DFT results

With optB86b-vdW, we obtain for AgCo (space group P-6m2, hexagonal) a cell volume per atom of 14 Å^3/atom. With PET-OMat-S (machine-learned potential), we obtain for Co2AgCu (space group P2/m) (+0.75% biaxial strain in the (001) plane) a cell volume per atom of 13 Å^3/atom. Calculations on NbV3S8 (space group C2/m) with DFT (PBEsol) yield an E<sub>f</sub> of -0.9 eV atom⁻¹. With DFT-LDA, we obtain for β-AlGaO<sub>3</sub> (remark: doubtful: it includes the strain energy of another functional's geometry) an E<sub>f</sub> of -2.7 eV atom⁻¹. Calculations on alpha-molybdenum disilicide (space group I4/mmm, tetragonal) (-2.4% uniaxial strain along [001]) with PET-MAD-S 1.6 (machine-learned potential) yield a strain energy per atom of 13.27 meV/atom and an applied uniaxial stress (σ > 0 for tension) of -13.91 GPa. Calculations on InTlMg<sub>10</sub> (space group C2, monoclinic) (-2.4% biaxial strain in the (001) plane) with DFT (PBE) yield a cell volume per atom of 23 Å^3/atom. With DFT (PBE), we obtain for TiMoIr3Co3 (space group P-4m2) (remark: doubtful: it includes the strain energy of another functional's geometry) an E<sub>f</sub> of -0.3 eV atom⁻¹. With PBE+D3, we obtain for SnSSe (space group P6<sub>3</sub>mc, hexagonal) (-1.5% biaxial strain in the (0001) plane) a frequency of the lowest Γ-point optical mode (negative values denote imaginary frequencies) of 22.47 cm⁻¹. With DFT (PBE), we obtain for an ultrathin sheet of Bi<sub>2</sub>SnTe<sub>4</sub> a mean nearest-neighbor separation of 3.128 Å, a thickness between the outermost atoms of 11.30 Å, a lattice constant a of 4.457 Å and a ⟨d⟩ from the Bi site to its 6 NNs of 3.192 Å. Calculations on Ga<sub>2</sub>PAs (space group Pmn2<sub>1</sub>, orthorhombic) with r²SCAN+rVV10 yield an E<sub>f</sub> of -0.5 eV atom⁻¹. Calculations on Ti<sub>4</sub>Hf<sub>3</sub>N<sub>7</sub> (space group R-3m, rhombohedral) (at 4 GPa) with DFT (PBE) yield a cell volume per atom of 10 Å^3/atom. Calculations on Eu<sub>3</sub>STe<sub>2</sub> (space group P-3m1, trigonal) with DFT (r2SCAN) yield a C44 of 39.73 GPa, a maximum local spin moment of 6.873 Bohr magnetons, a Poisson's ratio (Voigt–Reuss–Hill average) of 0.210, an isotropic aggregate V<sub>P</sub> of 3.488 km s⁻¹, a polycrystalline transverse sound velocity of 2.112 km s⁻¹ and a Θ<sub>D</sub> (elastic) of 219.7 K.